1. sodium(110) (Im-3m) on a LaMg2(110) (Fd-3m) substrate: r2SCAN+rVV10 work of separation (WoS) 0.927 J/m^2, shortest nearest-neighbor distance across the interface 3.15 Å, interfacial contact potential -0.743 eV
2. titanium diselenide (0001) (P-3m1) on an aluminum nitride (0001)A (P6_3mc) substrate: r2SCAN+rVV10 (remark: this method failed a lab check: work of separation) work of separation (WoS) 1.28 J/m^2
3. strontium titanate (110) (Pm-3m) on a silicon(110) (Fd-3m) substrate, fit 3: r2SCAN+rVV10 work of separation (WoS) 1.71 J/m^2, shortest nearest-neighbor distance across the interface 1.67 Å, interfacial dipole -0.734 eV
4. Pm-3n Mo3Ge(100) on Immm V3B4(001): r2SCAN+rVV10 work of separation (WoS) 5.06 J/m^2, shortest nearest-neighbor distance across the interface 2.31 Å, interfacial contact potential -0.0667 eV
5. Bi4Se3(0001) (R-3m) on a cobalt monosilicide (100) (P2_13) substrate: r2SCAN+rVV10 work of separation (WoS) 1.01 J/m^2, shortest nearest-neighbor distance across the interface 2.55 Å, interfacial contact potential -0.173 eV
6. chromium tetraboride (100) (Pnnm) on a bismuth tantalate (010) (Pnna) substrate: r2SCAN+rVV10 (remark: this method failed a lab check: work of separation) work of separation (WoS) 2.22 J/m^2
7. niobium(100) (Im-3m) on a Nb5N6(10-10) (P6_3/mcm) substrate: r2SCAN+rVV10 work of separation (WoS) 4.35 J/m^2, shortest nearest-neighbor distance across the interface 2.07 Å, interfacial contact potential 0.0372 eV
8. calcium cyanamide (01-12) (R-3m) on a magnesium fluoride (110) (P4_2/mnm) substrate: r2SCAN+rVV10 work of separation (WoS) 0.732 J/m^2, shortest nearest-neighbor distance across the interface 2.18 Å, interfacial dipole -0.771 eV
9. CdZnTe2(100) (P-4m2) [zincblende (110)] on a RuAl2(111) (Fddd) substrate, fit 2: r2SCAN+rVV10 work of separation (WoS) 1.19 J/m^2, shortest nearest-neighbor distance across the interface 2.54 Å, interfacial dipole 0.493 eV
10. R-3m Bi(0001) on Pm-3m YMg(100): r2SCAN+rVV10 work of separation (WoS) 1.91 J/m^2, shortest nearest-neighbor distance across the interface 2.97 Å, interfacial contact potential 1.03 eV
11. hafnium(0001)/Al-terminated 211 MAX-structured Ti2AlC(0001) interface: r2SCAN+rVV10 interfacial cleavage energy 3.54 J/m^2, work of adhesion W_ad (at most 2γ_metal) 3.54 J/m^2, Young–Dupré contact angle 50.7 degrees, film–substrate separation 2.43 Å
12. antimony(0001)/orthorhombic perovskite-structured calcium titanate (001) interface: r2SCAN+rVV10 (remark: this method failed a lab check: a work of adhesion's change between two substrates) interfacial cleavage energy 0.340 J/m^2, work of adhesion W_ad (at most 2γ_metal) 0.341 J/m^2, Young–Dupré contact angle 82.3 degrees